amorphous InGaZnO_x (In/Ga/Zn molar ratio 1/3/6), H atom (neighbours Zn at 1.67 Å (which has 3 O), Zn at 1.70 Å (2 O); nearest O at 2.58 and 2.75 Å) at an O vacancy holding one H (charge -1; as H on metal; the missing O was bonded to 1 Ga and 3 Zn; nearest metals Zn at 1.5 Å, Ga at 1.7 Å, Zn at 2.0 Å, Zn at 2.3 Å and Ga at 3.4 Å) by LAK on r2SCAN geometries (remark: such values missed their lab check, which had only other elements; a learned potential made the glass; metals trap two of the electrons, and in HSE06 such forms are almost never as stable as charge +1) -> quadrupolar coupling C_Q(²H) 0.059 MHz, asymmetry parameter η of the electric field gradient tensor 0.40
amorphous Ga₂O₃, H atom (neighbours Ga at 1.53 Å (which has 3 O); nearest O at 2.65 and 2.73 Å) at an O vacancy holding one H (charge -1; as H on metal; the missing O was bonded to 3 Ga; nearest metals Ga at 1.9 Å, Ga at 1.9 Å, Ga at 2.0 Å, Ga at 2.6 Å and Ga at 3.2 Å) by LAK on r2SCAN geometries (remark: such values missed their lab check, which had only other elements; a learned potential made the glass; metals trap two of the electrons) -> quadrupolar coupling C_Q(²H) 0.094 MHz, asymmetry parameter η of the electric field gradient tensor 0.05
amorphous In-Ga-Zn oxide (In:Ga:Zn = 2:1:2), H atom (neighbours Zn at 1.57 Å (which has 3 O), Zn at 1.74 Å (3 O); nearest O at 2.23 and 2.72 Å) at an O vacancy with one H 3.2 Å away (charge -1; as H on metal; the missing O was bonded to 1 In, 1 Ga and 2 Zn; the metals nearest to the vacant site are Ga at 1.5 Å, In at 1.9 Å, Zn at 2.2 Å, In at 3.0 Å and In at 3.6 Å) by LAK on r2SCAN geometries (remark: such values missed their lab check, which had only other elements; a learned potential made the glass; metals trap two of the electrons, and in HSE06 such forms are almost never as stable as charge +1) -> quadrupolar coupling C_Q(²H) 0.068 MHz, asymmetry parameter η of the electric field gradient tensor 0.58
amorphous InZnO_x (In/Zn = 1/1), H atom (of a hydroxyl; nearest O at 0.990 and 1.70 Å; its O has Zn at 2.13 Å (which has 4 O), In at 2.24 Å (6 O), In at 2.40 Å (5 O)) at interstitial H (charge +1; as a hydroxyl; nearest metals Zn at 2.2 Å, In at 2.6 Å, In at 2.7 Å, In at 2.7 Å and In at 2.9 Å) by LAK on r2SCAN geometries (remark: such values missed their lab check, which had only other elements; a learned potential made the glass) -> quadrupolar coupling C_Q(²H) 0.214 MHz, asymmetry parameter η of the electric field gradient tensor 0.07